{"formula": "SrGaN (100) surface", "sg": "P4/nmm, #129", "case": "d_slab = 3.8 Å", "xc": "hybrid DFT (HSE06)", "remark": "doubtful: this k-mesh is coarse for a metal", "VBM depth below vacuum [eV]": 2.72}